DFT results

| formula | space group | case | method | calculated least direct gap [eV] |
|---|---|---|---|---|
| NaVSi2O6 pyroxene | - | - | vdW-DF2 | 0.50 |
| beta-FeSe | #129 | - | r2SCAN+rVV10 | 0.65 |
| tetragonal Mn1 O4 Pb2 | #114 | structure from r2SCAN with a Hubbard U correction | B3LYP | 3.18 |
| spinel CdCr2O4 | Fd-3m | - | HSE06 | 4.17 |